First-principles data

r2SCAN meta-GGA gives a neutral Au-on-Pt antisite defect in L12 PtAu3 [Pm-3m] (simulation box of 32 atoms) (remark: doubtful) a mean density of states in a window of roughly ±0.4 eV centred on EF of 0.358 states/eV per atom.